First-principles data

We ran the study of doping limits (r²SCAN, against HSE06's band edges) on La3AlO6 (space group Cmc21) and found that its p-type pinning level E_pin − E_VBM is 1.12 eV. When CdCsP (space group P6_3/mmc) is calculated with the study of doping limits (r²SCAN+rVV10, against HSE06's band edges), the p-type pinning level E_pin − E_VBM is -0.40 eV, the n-type Fermi-level pinning position below the conduction band edge is -0.63 eV and the lower of the n-type and p-type doping limits is -0.63 eV.